Simulation summary

PBE+D3(BJ) predicts that α-SnO (space group No. 129) (+3% biaxial strain in the (001) plane, other dimensions held) has a lowest zone-centre optic mode frequency (negative when imaginary) of 102.2 1/cm. PBEsol gives ScInN2 (space group No. 166) (+2% biaxial strain in the (0001) plane) a lowest zone-centre optic mode frequency (negative when imaginary) of 126.1 1/cm. PBEsol predicts that Sn3Si7 (space group No. 160) (-0.8% biaxial strain in the (0001) plane) has a lowest zone-centre optic mode frequency (negative when imaginary) of 43.37 1/cm. PET-OMat-S (machine-learned potential) predicts that cubic AlAs (-3% biaxial strain in the (001) plane) has a lowest zone-centre optic mode frequency (negative when imaginary) of 357.4 1/cm. RPBE predicts that AuGaSi (space group No. 216) has a lowest zone-centre optic mode frequency (negative when imaginary) of 74.00 1/cm. PET-OMAD-S (machine-learned potential) predicts that Pb6SnS7 (space group No. 148) has a lowest zone-centre optic mode frequency (negative when imaginary) of 44.47 1/cm. PBE predicts that Mg2Hg2Se3Te (space group No. 8) has a lowest zone-centre optic mode frequency (negative when imaginary) of 23.11 1/cm. SevenNet-0 (machine-learned potential) gives Mg4GeSiO8 (space group P3m1) a lowest zone-centre optic mode frequency (negative when imaginary) of 124.4 1/cm.